Computed values

Hf3ZrTi2N6 in P-1, V substituting for Ti, 1 in 4 by LDA (remark: doubtful) -> net spin moment of the cell 0.842 μB
fluorite-type barium chloride, Cuᵢ⁰ defect, supercell size: 24 atoms by PBE -> net spin moment of the cell 1 μB, largest spin moment on one atom 0.216 μB
L12 FeNi3 in Pm-3m by PBE -> formation energy -0.09 eV/atom
monoclinic ScVB₂ in P2₁/m, (010) facet, 6.1 Å thick by PET-OMat-S (machine-learned potential) -> surface energy 2.52 J/m2